Calculated properties

a Si dangling bond (backed by three C) with added F near the interface of SiO2 on 4H-SiC(11-20), 0.8 Å into the 4H-SiC from interface 2; HISS (remark: one site in one model; shallow levels aren't counted; a lower structure may be missing); energetically favored charge state across the whole 4H-SiC bandgap 0.00 e